DFT results

* non-crystalline InGaZnO4 formed by cooling at 270 kelvin per picosecond, In atom (bonded to 4 O; to 6 O without the defect; 3.71 Å from the defect) at interstitial H (charge +1; as a hydroxyl; nearest metals Zn at 2.6 Å, Zn at 2.6 Å, Zn at 2.7 Å, In at 2.9 Å and Ga at 3.1 Å): LAK on r²SCAN geometries (remark: such values missed their lab check, which had only other elements; a learned potential made the glass) ¹¹⁵In quadrupole coupling C_Q (eQV_zz/h) 240 MHz